r²SCAN with semicore states run on low-density amorphous InGaZnO4 (5.53 g/cm³), 96 O atoms, defect-free, quenched sample 1 (remark: such values missed their lab check; a learned potential made the glass) finished: avg. ¹⁷O QCC magnitude (C_Q, all sites) = 3.73 MHz, average absolute nuclear quadrupole coupling constant (C_Q) of ¹⁷O for the 51 sites with 3-fold metal coordination = 4.79 MHz, average absolute nuclear quadrupole coupling constant (C_Q) of ¹⁷O for the 45 sites with 4-fold metal coordination = 2.52 MHz